Task: estimate the DD-PBE0 on HSE06 geometries result for the N(Al) defect in wurtzite AlN [P63mc] (charge -1, spin 1/2, about Cs symmetry, nucleus: Al with 4 N at 1.86 to 1.90 Å, 5.4 Å from the atom with the most spin, mean of 2 alike).
Answer: e²qQ/h of ²⁷Al 2.15 MHz and spin-up minus spin-down electron count in the atom's Voronoi cell 0.001 electrons

Q: What does DD-PBE0 on HSE06 geometries give for the (N(O) + N(O)) complex in α-Al2O3 (charge -1, spin 1/2, about C1 symmetry, nucleus: Al with 5 O at 1.87 to 2.01 Å and 1 N at 1.98 Å, 1.98 Å from the atom with the most spin) (remark: the sign means little, as η is near 1)?
A: The e²qQ/h of ²⁷Al is -3.49 MHz.